Calculations on a Cs substitutional on Rb in vacancy-ordered double perovskite Rb2TeBr6 (Fm-3m) (1 in 8) with DFT-PBE yield a ΔE_sub of -0.23 eV.

With r2SCAN+rVV10, we obtain for Mn substituting for Al (site 2 of 3) in Al3InGa2N6 (P1) (1 in 9) (remark: doubtful: it includes the strain energy of another functional's geometry) a ΔE_sub of 3.14 eV.

Calculations on a vanadium substitutional on Ta in TaRuSb (F-43m) (1 in 8) with SevenNet-l3i5 (machine-learned potential) yield a ΔE_sub of 0.25 eV.

Calculations on Mn substituting for Li in LiOH (P4/nmm) (1 in 16) with rev-vdW-DF2 yield a ΔE_sub of 4.04 eV.

Calculations on a Ni substitutional on Cu in CuBiOTe (P4/nmm) (1 in 8) with DFT-PBE yield a ΔE_sub of 0.26 eV.

Calculations on a Sb substitutional on Pt in a sheet of PtSe2 (1 in 12) with PET-OMAD-S (machine-learned potential) yield a ΔE_sub of 0.39 eV.

With DFT-PBEsol, we obtain for a Sn substitutional on In in In2Ge2O7 (Fd-3m) (1 in 8) a ΔE_sub of 1.07 eV.

Calculations on a Bi substitutional on Ge (site 1 of 6) in Ge6Si (P-1) (1 in 24) with PET-MAD-S 1.6 (machine-learned potential) yield a ΔE_sub of 1.28 eV.

With DFT-PBE, we obtain for a Bi substitutional on Si (site 1 of 6) in BaLaAuSi3 (Amm2) (1 in 12) (remark: doubtful: it includes the strain energy of another functional's geometry) a ΔE_sub of 0.38 eV.

With DFT-PBE, we obtain for a Ti substitutional on Hf (site 1 of 3) in Hf3SSe5 (P3m1) (1 in 12) (remark: doubtful: it includes the strain energy of another functional's geometry) a ΔE_sub of 1.02 eV.

Calculations on As substituting for Te (site 1 of 6) in a sheet of BiSb3Te6 (1 in 12) with DFT-PBEsol (remark: doubtful: it includes the strain energy of another functional's geometry) yield a ΔE_sub of 0.93 eV.

Calculations on a Ga substitutional on Zn in MgZnSn2O6 (R3) (1 in 4) with PBEsol+D3 (remark: doubtful: it includes the strain energy of another functional's geometry) yield a ΔE_sub of 0.16 eV.

Calculations on an Ag substitutional on Zn in cubic Laves phase MgZn2 (1 in 16) with DFT-PBEsol (remark: doubtful: it includes the strain energy of another functional's geometry) yield a ΔE_sub of -0.21 eV.

With DFT-PBE, we obtain for a Ge substitutional on Al in In2AlAsSb2 (Imm2) (under -4.5% of biaxial strain in the (001) plane ({001} on the underlying tetragonal axes), 1 in 5) (remark: doubtful) a ΔE_sub of 1.03 eV.

With DFT (r2SCAN), we obtain for a Bi substitutional on Ru in ZrRuO4 (Cmmm) (1 in 4) (remark: doubtful: it includes the strain energy of another functional's geometry) a ΔE_sub of 0.49 eV.

Calculations on a Ga substitutional on Hg (next to 3 S and 1 Se) in Hg2Zn3S2Se3 (Cm) (1 in 6) with DFT-PBEsol yield a ΔE_sub of -0.39 eV.

Calculations on Ga substituting for Si (site 2 of 2) in 4H-SiC (P63mc) (1 in 16) with PBE+D3(BJ) (remark: doubtful: it includes the strain energy of another functional's geometry) yield a ΔE_sub of 2.65 eV.

With DFT (r2SCAN), we obtain for Cl substituting for Se (site 3 of 6) in Pt4SSe6Te (P3m1) (1 in 24) (remark: doubtful: it includes the strain energy of another functional's geometry) a ΔE_sub of 0.35 eV.

Calculations on F substituting for O (site 5 of 5) in Y2GeSiO7 (Cm) (1 in 21) with SevenNet-l3i5+D3(BJ) (machine-learned potential) yield a ΔE_sub of 0.97 eV.

Calculations on a Mo substitutional on Ta in HfTaV4 (F-43m) (1 in 4) with DFT-PBE yield a ΔE_sub of 0.01 eV.

Calculations on a Ga substitutional on Pt in SnPtS4 (P3m1) (1 in 4) with DFT-PBE (remark: doubtful: it includes the strain energy of another functional's geometry) yield a ΔE_sub of 0.40 eV.

With vdW-DF-C09, we obtain for a Br substitutional on S (site 3 of 5) in Ta2Mo2S5Te3 (Cm) (1 in 10) (remark: doubtful: it includes the strain energy of another functional's geometry) a ΔE_sub of -0.02 eV.

Calculations on Sc substituting for Nb (site 4 of 4) in Nb4Se7Te (P3m1) (1 in 12) with DFT-PBE (remark: doubtful: it includes the strain energy of another functional's geometry) yield a ΔE_sub of -0.74 eV.

Calculations on a Si substitutional on Ga in BaGa2H2 (P-3m1) (1 in 12) with DFT (r2SCAN) yield a ΔE_sub of 0.62 eV.